Computed values

wolfram (space group Im-3m), random substitution of tungsten by silver, 3.0 for every 100 atomic sites of the perfect crystal
functional: PBEsol
shortest distance from Ag to the nearest Ag: 2.69 Å
shortest distance from Ag to the nearest W: 2.73 Å
shortest distance from W to the nearest W: 2.64 Å